Computed values

HSE gives RbErZnTe3 in Cmcm, #63 (remark: 4f levels left out) a calculated minimum vertical gap between the valence and conduction bands of 2.08 eV.
r²SCAN gives Tl2Cu2HfS4 in C2/m, #12 an energy above the convex hull of 5 meV per atom, a cohesive energy E_c of 4.24 eV per atom, a density of 7.37 g/cm3 and a formation energy with SOC of -0.857 eV per atom.
r2SCAN+U predicts that NiTi2O2(PO4)2 in P2_1/c, #14 has a compression modulus of 117 GPa.
r²SCAN predicts that BaCo6As4 in I4/mmm, #139 has a minimum cobalt–arsenic bond distance d_min of 2.29 Å and a minimum barium–arsenic bond distance d_min of 3.34 Å.
r²SCAN gives Sc4ZrPd5 in P4/mmm, #123 a calculated VBM–CBM gap of 0.0 eV.
r²SCAN gives Mg2Rh in Pnma, #62 a wavelength of the dip in R(λ) of 390 nm and a R at the reflectance dip of 44 %.
r²SCAN gives Er3Cu3Sb4 in I-43d, #220 an average Bader volume per Er atom of 16.3 Å^3, an average Bader volume per Cu atom of 15.8 Å^3 and an average Bader volume per Sb atom of 29.3 Å^3.
r2SCAN+rVV10 predicts that CaC in C2/m has an unscreened Drude plasma energy of 3.24 eV, a smallest principal Drude plasma energy ħω_p of 1.57 eV, a lowest bulk plasmon energy of 2.56 eV, an energy width of the transparent range above the plasmon of 0.79 eV, a localised surface plasmon Q factor (−ε_1/ε_2) for 633 nm light of 0.46 and an α_s (opaque sample) of 49 %.
r²SCAN gives Y6Ir5Zn in Immm, #71 a real part ε_1 of the complex permittivity for 633 nm light of -6.4 and an imaginary part of the dielectric function at 633 nm of 9.6.
r²SCAN predicts that Ru2Zn3 in P4_132, #213 has an average partial charge on ruthenium by Bader partitioning of -0.38 e and an average partial charge on zinc by Bader partitioning of 0.25 e.
r²SCAN gives La5Ru2Au in I4/mcm, #140 an unscreened Drude plasma energy of 2.54 eV, a smallest principal Drude plasma energy ħω_p of 2.41 eV, a lowest bulk plasmon energy of 10.83 eV, a localised surface plasmon Q factor (−ε_1/ε_2) for 633 nm light of 0.31, an α_s (opaque sample) of 37 % and a luminous transmittance T_lum for a 10 nm thin film of 21 %.
r2SCAN+U predicts that Rb2Np3O8(TeO3)2 in P-1, #2 has an energy above the convex hull of 0.0 meV per atom and a density of 6.01 g/cm3.